Computed values

crystal	space group	case	functional	remark	result
ZnInGaO4	R3m	B on Ga's site, ordered model, neutral, 1e20 defects/cm³	r²SCAN + T-matrix and Boltzmann transport	this method missed its lab check; the real, disordered material conducts heat much less well	mean phonon-defect scattering rate from the mass change alone (1.5 THz) 0.34 ns⁻¹; mean phonon-defect scattering rate from the mass change alone (4 THz) 3.6 ns⁻¹
beta-Ga₂O₃	-	Gd-on-Ga substitution, octahedral Ga site, neutral charge state, defect concentration 1 × 10²⁰ cm⁻³	PBEsol (partly with r²SCAN force constants) + T-matrix and Boltzmann transport	the same calculation in r2SCAN missed its lab check	mean phonon-defect scattering rate from the mass change alone (1.5 THz) 1.1 ns⁻¹; mean phonon-defect scattering rate from the mass change alone (2 THz) 6.0 ns⁻¹; mean phonon-defect scattering rate from the mass change alone (3 THz) 54 ns⁻¹; mean phonon-defect scattering rate from the mass change alone (4 THz) 45 ns⁻¹; mean phonon-defect scattering rate from the mass change alone (6 THz) 19 ns⁻¹